r2SCAN+rVV10 gives amorphous P9Se91 (remark: a learned potential made the glass; this method failed its lab check; its conductivities tend to be low) a κ at 300 K in the Allen-Feldman model of 0.135 W/(m·K) and a thermal diffusivity D at T = 300 K of 0.105 mm²/s.